We ran PBEsol on a Lu(La) center in LaGa2Al2 (I4/mmm, no. 139) (1/9 substitution) and found that its density of states N(E) averaged over approximately E_F ± 0.4 eV is 0.436 states/eV per atom. We ran v2-sregTM on the (010) CoNiAs surface (Pnma, no. 62) (3.5-Å-thick slab) and found that its total magnetic moment per atom is 0.50 μ_B/atom. We ran r2SCAN+rVV10 on a Pb(Pd) center (site 3 of 3) in HfPd3Te7Se (P3m1, no. 156) (1/9 substitution) and found that its lattice parameter a is 4.001 Å, its cell length c is 23.06 Å, its average of the 6 shortest interatomic distances from the doping site is 3.059 Å and its relative change in volume per atom is 3.295 %. When a Te(Si) center in chalcopyrite MgSiAs2 (1/8 substitution) is calculated with PBEsol, the ΔE_sub is 2.12 eV.